Calculated properties

| Formula | Space group | System | Theory | Remark | E_surf [J m-2] |
|---|---|---|---|---|---|
| Ca3Fe2Zr2SiO12 | I41/acd | (100) surface | DFT-r2SCAN | may be polar | 1.44 |
| orthorhombic AgTe₅ (201) surface | Cmcm | - | r²SCAN+rVV10 | - | 0.39 |
| Mg3NiSi3 | C2/m | (001) surface, no spin | DFT-r2SCAN | - | 0.72 |
| CaAgZn | C2/m | (11-2) surface | DFT-r2SCAN | - | 0.78 |
| hexagonal Hf₃Ti₂Al₃ (202̄1) surface | P6₃/mcm | - | DFT-r2SCAN | - | 2.17 |
| tetragonal Zn₄Se₃S (110) surface | I4̄2m | - | r²SCAN+rVV10 | - | 0.59 |
| tetragonal RbTl₂Sn₂ (211) surface | I4/mmm | - | r²SCAN+rVV10 | - | 0.54 |
| zircon-type ScPO₄ (100) surface | I4₁/amd | - | r²SCAN+rVV10 | - | 0.94 |
| B2 MnNi (211) surface | Pm3̄m | - | DFT-r2SCAN | - | 2.30 |
| orthorhombic Mg₂WO₅ (001) surface | Cmcm | - | DFT-r2SCAN | - | 0.74 |
| monoclinic WGeAs (101̄) surface | C2/m | - | DFT-r2SCAN | - | 1.40 |
| orthorhombic Dy₃MgIn (151) surface | Cmcm | - | DFT-r2SCAN | - | 1.04 |